[DFT (r2SCAN)] trigonal Ca₃LaZn₈ (P3m1): average Bader charge of Ca = 1.29 e, average Bader charge of La = 1.15 e, average Bader charge of Zn = -0.63 e
[DFT (r2SCAN)] orthorhombic Cu₅Sn (Cmmm): average Bader charge of Cu = -0.05 e, average Bader charge of Sn = 0.27 e
[DFT (r2SCAN)] monoclinic LaZn₃Ga₂ (C2/m): average Bader charge of La = 1.43 e, average Bader charge of Zn = -0.11 e, average Bader charge of Ga = -0.56 e
[DFT (r2SCAN)] orthorhombic Ba₃CuSi₂ (Pnma): average Bader charge of Ba = 1.14 e, average Bader charge of Cu = -0.44 e, average Bader charge of Si = -1.48 e
[DFT (r2SCAN)] monoclinic LiPbYS₃ (C2/m): average Bader charge of Li = 0.90 e, average Bader charge of Pb = 1.14 e, average Bader charge of Y = 2.02 e, average Bader charge of S = -1.35 e
[DFT (r2SCAN)] orthorhombic MgIn₈Ga₂ (Cmmm): average Bader charge of Mg = 1.39 e, average Bader charge of In = -0.12 e, average Bader charge of Ga = -0.21 e
[DFT (r2SCAN)] Mn4AuSiC2 (P-6m2): average Bader charge of Mn = 0.93 e, average Bader charge of Au = -0.63 e, average Bader charge of Si = -0.38 e, average Bader charge of C = -1.35 e
[DFT (r2SCAN)] monoclinic LiTl₃Zr₂S₆ (C2/m): average Bader charge of Li = 0.91 e, average Bader charge of Tl = 0.63 e, average Bader charge of Zr = 2.20 e, average Bader charge of S = -1.20 e
[DFT (r2SCAN)] tetragonal Sr₂Cu₄Ga₃Al (P4̄m2): average Bader charge of Sr = 1.37 e, average Bader charge of Cu = -0.74 e, average Bader charge of Ga = -0.25 e, average Bader charge of Al = 0.97 e
[DFT (r2SCAN)] monoclinic Cu₂AlSe₂S (Cc): average Bader charge of Cu = 0.53 e, average Bader charge of Al = 2.24 e, average Bader charge of Se = -1.10 e, average Bader charge of S = -1.11 e
[DFT (r2SCAN)] Cs3K2IrO6 (C2/m): average Bader charge of Cs = 0.83 e, average Bader charge of K = 0.84 e, average Bader charge of Ir = 2.37 e, average Bader charge of O = -1.09 e
[r2SCAN+rVV10] Cs4CdSb2Cl12 (R-3m): average Bader charge of Cs = 0.89 e, average Bader charge of Cd = 1.21 e, average Bader charge of Sb = 1.69 e, average Bader charge of Cl = -0.68 e
[r2SCAN+rVV10] orthorhombic LaErTe₃ (Cmcm): average Bader charge of La = 1.74 e, average Bader charge of Er = 1.77 e, average Bader charge of Te = -1.17 e
[r2SCAN+rVV10] orthorhombic AuGaBi₃ (Ima2): average Bader charge of Au = -0.75 e, average Bader charge of Ga = 0.41 e, average Bader charge of Bi = 0.11 e
[r2SCAN+rVV10] monoclinic C₁₂H₆Li₂O₄ (P2₁/c): average Bader charge of Li = 0.91 e, average Bader charge of H = 0.08 e, average Bader charge of C = 0.26 e, average Bader charge of O = -1.35 e
[DFT (r2SCAN)] orthorhombic Y₂Ge₅ (Pmmn): average Bader charge of Y = 1.63 e, average Bader charge of Ge = -0.65 e